Simulation summary

α-cristobalite SiO2(101) with 4.9 single silanols per nm², etch step (*O)2SiF2 + HCOOH(g) → (*O)SiF2(OCHO) + *OH (HCOOH breaking the Si-O back bond; once the site has reacted with 1 HF), 1.63 nm² cell by r2SCAN+rVV10 → d(Si–O) of the new bond in the product 1.64 Å, d(O–H) of the new bond in the product 0.98 Å